rhombohedral CdPb4S2Se3 [R3m, #160] was studied in DFT-r2SCAN (remark: doubtful), where its mean electron mass equals 0.24 electron masses.

triclinic C6H6Al2F2O4 [P-1, #2] was studied in HSE06+D3, where its mean electron mass equals 1.32 electron masses.

Within DFT-r2SCAN, trigonal Ag2LiRbTe2 [P-3m1, #164] is found to have a mean electron mass of 0.14 electron masses.

monoclinic CaOF [C2/m, #12] was studied in DFT-r2SCAN, where its mean electron mass equals 1.33 electron masses.

Within vdW-DF3-opt2, trigonal CsGeO6I [P312, #149] is found to have a mean electron mass of 0.59 electron masses.

cubic MgTe [F-43m, #216] (at 1.5 GPa) was studied in BLYP, where its mean electron mass equals 0.18 electron masses.

Within DFT-PBEsol, rosiaite-type PbSb2O6 (+1.5% strain along [1-100], no Poisson relaxation) is found to have a mean electron mass of 0.40 electron masses.

rhombohedral LaH2Br [R-3m, #166] (sheared by +0.75% between the [11-20] and [0001] axes) was studied in rev-vdW-DF2, where its mean electron mass equals 2.87 electron masses.

GeF4 [C2/c] (+1% biaxial strain in the (010) plane) was studied in r2SCAN+D3(BJ), where its mean electron mass equals 0.71 electron masses.

Within r2SCAN+D3(BJ), triclinic C14N2H6TeSe [P1, #1] (remark: doubtful) is found to have a mean electron mass of 0.41 electron masses.

triclinic C10H34N4Li2O22P4 [P-1, #2] was studied in r2SCAN+D3(BJ) (remark: doubtful), where its mean electron mass equals 8.66 electron masses.

Within DFT-PBEsol, Ag3NO3Se [R3c] (+0.5% uniaxial strain along [1-100]) is found to have a mean electron mass of 0.53 electron masses.